- a 6-atom W cluster on bare monoclinic ZrO2(-111), lowest heaped or upright form: r²SCAN+rVV10 shortest W-W distance within the cluster 2.34 Å, shortest distance to a surface O atom 2.02 Å, net Bader charge on the cluster 1.10 e, net Hirshfeld spin moment on the cluster 1.5 μB, adhesion energy against the free cluster frozen in this shape (positive if bound) 9.41 eV